Task: estimate the r2SCAN+rVV10 result for the etch step (*O)2SiF2 + HCl(g) → (*O)SiClF2 + *OH (HCl breaking the Si-O back bond; once the site has reacted with 1 HF) on a-SiO2 with 4.1 F atoms/nm² (Si site, starting coordination 2 F (1.56, 1.57 Å) + 2 O (1.60, 1.60 Å), rupture of the 1.60 Å bond, lateral cell area 1.45 nm²) (remark: one patch of a glass that a learned potential made; one site of one small amorphous model; the surface is metastable, as it has a lower form).
Answer: change in outward dipole moment per cell from the initial surface to the transition state -0.24 e Å and μ⊥(products adsorbed) − μ⊥(initial surface) per cell, positive toward the vacuum -0.05 e Å